Calculated properties

| Formula | Case | Functional | Remark | Result | measured |
|---|---|---|---|---|---|
| anatase cell of 8 TiO$_2$ units with 1 of its titanium atoms replaced by silicon | fully relaxed, P$\bar{4}$2m, axes of the ideal anatase cell, a ≤ b | r2SCAN+rVV10 | not checked against measurements | cell parameter a 3.731 Å; lattice parameter b 3.731 Å; lattice parameter c 9.452 Å; cell volume per formula unit 32.90 Å^3 | - |
| HfO$_2$:Al (Pca2₁, 6.25% cation-site substitution, 1.56% of O sites vacant for charge balance) | (001)-oriented film at +1% biaxial strain, single Hf$_{30}$Al$_2$O$_{63}$ special quasirandom structure | LDA | not checked against measurements | unit-cell parameter a 5.218 Å; lattice constant b 5.008 Å; lattice constant c 4.957 Å | - |
| perovskite SrHfO3 with 1 Ga for Hf and 1 Ta for Hf in 8 formula units | lowest arrangement found, stress-free, space group P-1, pseudocubic axes a ≤ b ≤ c | LDA | not checked against measurements | cell parameter a 4.001 Å; lattice parameter b 4.004 Å; lattice parameter c 4.010 Å; cell volume per formula unit 64.26 Å^3; mean bridging-anion bond angle between neighbouring octahedra 158.0 deg; maximum deviation of the cell angles from 90° 0.2 deg | - |
| lutetium-doped wurtzite AlN (8.33% of cation sites) | (0001)-oriented film at -1% biaxial strain, single Al$_{44}$Lu$_4$N$_{48}$ special quasirandom structure | r2SCAN+rVV10 | not checked against measurements | unit-cell parameter a 3.125 Å; lattice constant c 5.044 Å | - |
| wurtzite GaN alloyed with Zn and Si at 8.33% and 8.33% of the cation sites, respectively | (0001)-oriented film at 0% biaxial strain, single Ga$_{40}$Zn$_4$Si$_4$N$_{48}$ special quasirandom structure | r2SCAN+rVV10 | not checked against measurements | unit-cell parameter a 3.162 Å; lattice constant c 5.157 Å | - |
| TiP-type HfP | - | r2SCAN | - | a-axis lattice constant 3.665 Å; lattice parameter c 12.353 Å | a = 3.65, c = 12.38 Å (TiAs type, 298 K) |
| ZrO$_2$:Y (Pca2₁, 6.25% cation-site substitution, 1.56% of O sites vacant for charge balance) | (001)-oriented film at -3% biaxial strain, single Zr$_{30}$Y$_2$O$_{63}$ special quasirandom structure | PBEsol | not checked against measurements | unit-cell parameter a 5.107 Å; lattice constant b 4.914 Å; lattice constant c 5.210 Å | - |
| wurtzite GaN with In on 16.7% of the cation sites | (0001) film at +2% biaxial strain, one quasi-random Ga40In8N48 cell | r2SCAN+rVV10 | not checked against measurements | unit-cell parameter a 3.301 Å; lattice constant c 5.202 Å | - |